formula	symmetry	functional	DOS-weighted average of E − E$_{VBM}$ over occupied I 5p states [eV]
RbAc$_2$I$_7$	No. 65	r2SCAN+rVV10	-1.66